First-principles data

Q: What does LDA on r²SCAN+rVV10 geometries give for a free-standing (011) slab of monoclinic (P21/c) HfO2 with 8 cation layers (with 3 HCl taken up on each face per 37 Å² cell) (remark: not checked against measurements)?
A: The surface energy (mean of both faces, relative to the crystal and free HCl at 0 K) is -0.46 J/m^2, the E_rel w.r.t. monoclinic P21/c bulk and HCl(g) at 0 K is -134.6 meV per cation and the ΔE per adsorbed HCl with respect to the clean film (negative when adsorption is favored) is -1.780 eV.